Simulation summary

Si₅₂N₅₆H₁₆ model of Si-rich a-SiN:H with 13% hydrogen content, one NH3 molecule, at one cell's bottleneck, in a ring of 10 Si and 6 N atoms, centred 1.33 Å from the nearest atom of the undisturbed glass, closest contact H to H 1.65 Å, at the transition state
functional: r2SCAN+rVV10
remark: the glass is a bond-switching model; for the intact gas, which may also react with the glass; a lower path may be missing
guest harm. vib. freq. (highest, glass fixed): 3540 cm⁻¹
2nd highest harmonic vibrational wavenumber of the guest in the rigid glass: 3510 cm⁻¹
3rd highest guest harmonic frequency in the frozen-host approximation: 3400 cm⁻¹
4th highest harmonic vibrational wavenumber of the guest in the rigid glass: 1650 cm⁻¹
5th highest harmonic vibrational wavenumber of the guest in the rigid glass: 1570 cm⁻¹
6th highest harmonic vibrational wavenumber of the guest in the rigid glass: 1230 cm⁻¹

β-Si₃N₄, Tc_Si, total spin moment of 1 μB in the +2 charge state and 2 μB in the +1 charge state
functional: DD-r2SCAN + one-dimensional multiphonon theory with HSE06 coupling
remark: depends on where the coupling is taken; such values missed their lab check badly, and real capture can be far faster
hole-capture cross section of the +1 charge state at room temperature, direct multiphonon process: 7.8e-22 cm²

amorphous In-Zn oxide (In:Zn = 2:1), O atom (neighbours In at 2.17 Å (which has 5 O), In at 2.18 Å (6 O), In at 2.20 Å (6 O), In at 2.26 Å (6 O)), defect-free, quenched sample 4, 1 eV broadening, energy scale calibrated to ZnO's measured peak
functional: r2SCAN with half a core hole
remark: such values missed their lab check; a learned potential made the glass
rising-edge energy at 0.25 Mb in the O K-edge absorption spectrum: 531.44 eV
center of gravity of the O K-edge absorption from 528 to 548 eV: 538.37 eV
energy position of peak 1 of 3 in the O K-edge X-ray absorption near-edge structure: 533.7 eV
absorption peak position E_peak at the O K edge (peak 2 of 3): 539.3 eV
energy of the 3rd of 3 absorption maxima at the oxygen K edge: 546.4 eV

gas-phase dissociation VO(OEt)3 → V(OEt)3 + O
functional: B2GP-PLYP-D3(BJ)//ωB97X-D3(BJ)
remark: not checked against measurements
bond dissociation energy (BDE) at 0 K: 7.02 eV

HfO₂:Ca (Pca2₁, 6.25% cation-site substitution, 3.12% of O sites vacant for charge balance), (001) film, +2% biaxial strain, one Hf₃₀Ca₂O₆₂ SQS, lowest-barrier unconstrained switching path found, 32 f.u.
functional: DFT (LDA)
remark: not checked against measurements; the path passes a structure below both polar states; its saddle is one of uniform reversal
ferroelectric switching energy barrier: 38.4 meV per formula unit

amorphous Ga-Zn mixed oxide with a molar Ga-to-Zn ratio of 1:1, O atom (of a hydroxyl; neighbours Ga at 1.86 Å (which has 4 O), Zn at 1.97 Å (4 O); H at 0.986 Å; 0.99 Å from the defect) at interstitial H (charge +1; as a hydroxyl; nearest metals Ga at 2.4 Å, Zn at 2.4 Å, Ga at 2.7 Å, Ga at 2.7 Å and Zn at 2.9 Å), broadening of 1 eV, energy axis shifted so the ZnO peak matches experiment
functional: r2SCAN with half a core hole
remark: such values missed their lab check; a learned potential made the glass; includes a lasting rearrangement of the glass
rising-edge energy at 0.25 Mb in the O K-edge absorption spectrum: 534.07 eV
center of gravity of the O K-edge absorption from 528 to 548 eV: 540.53 eV
energy of the absorption maximum in the single-peaked O K-edge spectrum: 540.4 eV

bare W(110), C atom (bonded to 3 H and Ga) of intact adsorbed GaMe3, coverage 0.88 per nm²
functional: RPBE ΔSCF on r2SCAN+rVV10 geometries
remark: its lab check passed, but had no case like this; at best metastable, as a reacted form is lower
C 1s binding energy (referenced to the Fermi level, calibrated to one measured line): 283.41 eV

gas-phase ligand exchange Cu(P(CH3)3)(acac) + Zn(C2H5)2 → Cu(P(CH3)3)(C2H5) + Zn(C2H5)(acac), acac: acetylacetonate
functional: transition-state theory with Eckart tunneling on ωB97M-V//ωB97X-D3(BJ)
remark: not checked against measurements; a lower saddle may exist; overstated, as the saddle lies below the reactants; another path may be far faster
log10(k_∞/cm³ molecule⁻¹ s⁻¹) at 100 °C: -13.6
log10(k_∞/cm³ molecule⁻¹ s⁻¹) at 200 °C: -14.4
log10(k_∞/cm³ molecule⁻¹ s⁻¹) at 300 °C: -14.8
log10(k_∞/cm³ molecule⁻¹ s⁻¹) at 400 °C: -15.1

amorphous ZrF4, reaction Zr* + pyridine(g) → Zr(py)* (py = pyridine) at a top Zr atom (originally bonded to 6 F), 1.39 nm² cell
functional: r2SCAN+rVV10
remark: not checked against measurements; one site of one small amorphous model
ΔE_rxn for the ligand-uptake step: -1.63 eV

a-In–Ga–Zn–O with cation ratio In:Ga:Zn = 3:1:2, metal atom (of those within 4 Å) whose 1s level changes most at interstitial H (charge +1)
functional: r2SCAN ΔSCF
remark: not checked against measurements; a learned potential made the glass; some sites include a lasting rearrangement of the glass
1σ of the Zn 2p CLS (N = 11 sites with Zn as that atom): 0.34 eV

surface reaction CH₂CHCH₂(ads) → CH₂CHCH(ads) + H(ads) on IrAl(110) (Al/Ir termination, Al precoverage 3.9 nm⁻²), supercell area of 1.02 nm²
functional: RPBE//rev-vdW-DF2
remark: the barrier may be too high, as the path starts above the reactants' lowest state
activation barrier relative to the adsorbed reactant: 1.21 eV
reverse reaction barrier with respect to separately adsorbed products: 1.42 eV
change in transition-state energy from the clean surface, with both energies relative to the gas: -0.57 eV

amorphous InGaZnO₄ cooled from the melt at 3 K/ps, O atom (bonded to 1 In and 2 Ga at 1.84 to 2.05 Å), pristine, quenched model 6
functional: DFT-r2SCAN
remark: such values missed their lab check; a learned potential made the glass
¹⁷O quadrupole coupling constant (C_Q): 5.48 MHz
quadrupolar asymmetry: 0.28

gaseous TeHF, name: fluorohydridotellurium
functional: binary-encounter-Bethe (BEB) theory on G0W0 levels//ωB97X-D3(BJ)
remark: not checked against measurements
electron energy at the ionization cross section maximum: 70 eV

reaction NiCl* → Ni* + Cl* on Ni-terminated δ-Ni2Si(100) (axes b < a < c) precovered with 15.3 Si per nm², supercell area of 1.05 nm²
functional: harmonic transition-state theory on rev-vdW-DF2
remark: this method missed its lab check on clean surfaces' barriers; a bond is so stretched that an adsorbate may be little more than its pieces; the barrier may be far too high, as the path may not begin at the reactant's lowest pose
log10 of the forward rate constant in s⁻¹ at 200 °C: 6.6
log10 of the forward rate constant in s⁻¹ at 300 °C: 7.6
log10 of the forward rate constant in s⁻¹ at 400 °C: 8.3

hexagonal wurtzite-phase CdSe, space group P6₃mc (No. 186), with I on 6.25% of the Se sites (1.1×10^21 cm^-3), ordered doping with neutral centers, lattice parameters constrained to undoped r2SCAN+rVV10 values, excluding spin-orbit coupling
functional: TASK on r2SCAN geometries
remark: not checked against measurements
impurity scattering potential for electrons (rms matrix element times cell volume) at q = 0.45 Å⁻¹ and 0.98 eV from the conduction band edge: 36 eV Å³

Al7BN8 (Cm), interstitial As, an ordered alloy
functional: r2SCAN with HSE06 band edges
remark: a lower state may be missing; an unsure finite-size correction; the host's gap may be too narrow
ε(3+/+) − E_v: 2.06 eV
E_c − ε(3+/+): 3.02 eV

hydroxylated wurtzite ZnO(0001) surface with 5.6 OH per nm² in bridge sites, Br atom (in Br3Sn; bonded to Sn) of the adsorbed product of the step O-H* + SnBr4 → O-SnBr3* + HBr, 0.92 nm⁻² coverage
functional: r2SCAN+rVV10
remark: the slab has an unscreened polarization field; the product may have lower forms
d(Br–Sn): 2.46 Å
Δz above the uppermost heavy atom of the adsorbate-free surface: 3.9 Å

bilayer of GaSe-type Ga2SSe (S-Ga-Ga-Se from the bottom) on SnS2 in AbC AccA stacking, stacking order: bottom → top, anions: uppercase, in-plane lattices: strained to match
functional: rev-vdW-DF2
remark: not checked against measurements
valence band maximum with respect to the top-surface vacuum level: -5.998 eV
conduction band edge with respect to the vacuum level above the slab: -5.138 eV

a-In–Ga–Zn–O with cation ratio In:Ga:Zn = 1:4:1, O atom (bonded to 1 In, 2 Ga and 1 Zn at 1.92 to 2.44 Å), pristine, quenched model 7
functional: DFT-r2SCAN
remark: such values missed their lab check; a learned potential made the glass; the sign means little, as η is near 1
¹⁷O quadrupole coupling constant (C_Q): -2.81 MHz
quadrupolar asymmetry: 0.92

the gas-phase protolysis RuOF4 + HCOOH → RuO(HCOO)F3 + HF
functional: ωB97X-D3(BJ)
reacting Ru-F bond length in reactant 1: 1.83 Å
MBO(Ru–F) for the reacting bond in the first reactant: 0.83
q_Hirshfeld(Ru) in the first reactant: 1.00 e
r(H-O) for the reacting bond of reactant 2: 0.97 Å
Mayer bond index for the H-O bond that reacts in the second reactant: 0.95

amorphous In-Ga mixed oxide with a molar In-to-Ga ratio of 1:2, O atom (bonded to 1 In and 2 Ga; 2.52 Å from the defect) at an O vacancy holding one H (charge -1; as H on metal; the missing O was bonded to 2 In and 1 Ga; nearest metals In at 1.9 Å, In at 1.9 Å, Ga at 1.9 Å, In at 3.3 Å and Ga at 3.5 Å)
functional: DFT-r2SCAN
remark: not checked against measurements; a learned potential made the glass; metals trap two of the electrons, and in HSE06 such forms are almost never as stable as charge +1; without the cell's charged background, about 0.2 eV higher per unit of positive charge; with the core hole its sign may differ
O 1s XPS binding energy shift (initial-state approximation) referenced to the mean of all O sites in the defect-free film: 0.12 eV
O 1s BE shift (initial state only, same atom, defective minus pristine): -0.23 eV

sinoite (Si₂N₂O), Sb_Si, spin-polarized, total moment 1 μB at charge state -2 and 0 μB at charge state -3, not the lowest-energy structure but a metastable one at charge state -3
functional: HISS
remark: one charge is never the lowest (negative U); the same atoms are lower as another defect
ΔQ (-2/-3): 3.07 amu^½ Å
ΔR_max between charge states -2 and -3: 0.49 Å

TiN (Fm-3m), under a constant hydrostatic pressure of 8 GPa, in tension along [111], other stresses relaxed, stress and strain counted from the hydrostatic state
functional: RPBE
remark: past the first instability in r2SCAN
Cauchy stress at 17.5% tensile strain: 65.1 GPa

bare GaAs(110), etch step *GaBr + Br2(g) → *GaBr-Br + Br (on 1 As), where Br is shared with Ga (Br2 splitting its Br-Br bond; once the site has reacted with 1 Br2), 1.35 nm² cell
functional: r2SCAN+rVV10
remark: the molecule first splits at other atoms; the saddle covers only a later part of the step; charges from the smooth valence density
atoms-in-molecules charge on the reacting gallium atom in the transition structure: 0.98 e
atoms-in-molecules charge on the reacting arsenic atom in the transition structure: -0.18 e

thermal ALD of Mo2N on Mo/N-terminated β-Mo2N(001) from MoH2Cp2, then N2H4, doses: 10 Pa for 2 s then 100 Pa for 10 s, with 5 s purges
functional: a mean-field microkinetic model on RPBE//rev-vdW-DF2 (worse than guessing on published processes)
remark: this model missed its lab check; the model lacks some of a nitride's states, so a lack of growth may be false; the precursor already loosens a ligand as it lands; the model has no sink for the precursor's carbon, so any that stays limits growth; saturation is unsure, as dense layers rebuild the surface; no growth of Mo2N, with solid C favoured; that may be false, as this functional puts deposition too far uphill
net GPC (Mo, 400 °C): 0.00 atoms/nm²
net GPC (N, 400 °C): 0.00 atoms/nm²

amorphous In-Ga-Zn oxide (In:Ga:Zn = 3:2:1), Zn atom (bonded to 5 O; 3.89 Å from the defect) at an O vacancy (charge 0; the missing O was bonded to 1 In, 1 Ga and 1 Zn; nearest metals Zn at 2.1 Å, In at 2.3 Å, Ga at 2.5 Å, Ga at 2.6 Å and Zn at 3.2 Å)
functional: DFT-r2SCAN
remark: such values missed their lab check; a learned potential made the glass
⁶⁷Zn quadrupole coupling C_Q (eQV_zz/h): -18.6 MHz
quadrupolar asymmetry: 0.80

3C-SiC (F-43m), B on C's site next to B on C's site, 3C polytype, charge +1, spin 1/2, about Cs symmetry, nucleus: C with 4 Si at 1.89 to 1.90 Å, 2.97 Å from the atom with the most spin
functional: DFT-HSE06
remark: probably depends on the cell's size
A(¹³C) principal value (smallest in magnitude): 8.72 MHz
intermediate-magnitude principal value of the ¹³C hyperfine tensor: 10.3 MHz
largest-magnitude principal component of the carbon-13 HFC tensor: 45.8 MHz
core contribution to A_iso(¹³C): -14.7 MHz

a-SiO₂ at a surface coverage of 4.1 OH/nm², reaction O-H* + MgCp2 → O-Mg(C5H5)* + CpH (first ligand exchange), cell area 1.45 nm²
functional: rev-vdW-DF2//r2SCAN+rVV10
remark: not checked against measurements; one patch of a glass that a learned potential made; the reference surface relaxed to a lower form
reaction energy with reactants and products at infinite separation: -0.90 eV
E(separated products) − E(separated reactants) at the best site found: -0.96 eV
E(adsorbed products before desorption) − E(separated reactants): -1.53 eV
energy cost of releasing the product molecule from the surface into the gas phase: 0.62 eV

Ru (P6₃/mmc), N_i–P_Ru defect pair, 96-site cell, 1.67 Å separation, no common host neighbours, N with 3 Ru neighbours
functional: DFT-r2SCAN
change in total relaxation volume on association of the two defects: 0.0 Å3
maximum host-atom displacement: 0.10 Å
partial charge on nitrogen from Bader analysis: -1.39 e
nearest N–Ru separation: 1.95 Å
partial charge on phosphorus from Bader analysis: 0.66 e
nearest P–Ru separation: 2.27 Å

OsAl (Pm3̄m), lanthanum diffusion via vacancies, starting pair La_Os–V_Os, lowest pair with La at Al's site, elemental or spontaneous-vacancy rich limits, no competing compounds
functional: DFT-r2SCAN
remark: this method missed its lab check; an upper bound; diffusion in real samples may be far faster
diffusion activation energy at the equilibrium vacancy concentration under Os-rich conditions: 3.92 eV
diffusion activation energy at the equilibrium vacancy concentration under Al-rich conditions: 3.04 eV

Ge(111), with one Br on each top Ge atom, etch step (*Ge)3GeBr + H(g) → (*Ge)2GeHBr + *Ge• (H• breaking the Ge-Ge back bond), 1.25 nm² cell
functional: transition-state theory on HSE06-D3(BJ)//r2SCAN+rVV10 with a ωB97M-V cluster correction
remark: r2SCAN+rVV10 missed its lab check on barriers; a lower path may exist; for an etchant aimed at that atom, though a free one may go elsewhere; semilocal DFT tends to lower or remove radicals' barriers; the saddle may be that of another motion
log10 of the reaction rate per free site in s⁻¹ from the gas phase at 1 Torr and 25 °C: -0.3
log10 of the reaction rate per free site in s⁻¹ from the gas phase at 1 Torr and 250 °C: 2.1
log10 of the reaction rate per free site in s⁻¹ from the gas phase at 1 Torr and 600 °C: 3.4

(111) face of bare gold, ordered monolayer of the phosphonic acid C11H25O3P (R-PO(OH)2 → RPO3H* + ½ H2, R = undecyl), surface density 4.58 molecules per nm², 1 in each cell
functional: optB88-vdW on rev-vdW-DF2 geometries
remark: this kind of calculation missed its lab check; such changes were mostly too negative; noisy by about 0.05 eV; without the herringbone reconstruction
work function difference (coated minus uncoated): -1.08 eV